Calculated properties

| Compound | Symmetry | System | Method | Result |
|---|---|---|---|---|
| Li4OsO5 | C2/c | - | r2SCAN | energy to give off O2 4.07 eV per molecule; mass that the first step gives off as O2 8.4 % |
| TlBa2PaO6 | P21/c | - | r2SCAN | energy to give off O2 3.04 eV per molecule |
| zircon-type calcium chromate | - | species: O2, start: crystal | a search for the first decomposition (PBE), in part estimated by learned potentials | energy to give off O2 4.52 eV per molecule; mass that the first step gives off as O2 15.4 % |
| Ra2PbO4 | I4/mmm | - | r2SCAN | energy to give off O2 3.87 eV per molecule; mass that the first step gives off as O2 2.2 % |
| Ra2NdFeO5 | P21/c | - | r2SCAN+U | energy to give off O2 7.01 eV per molecule |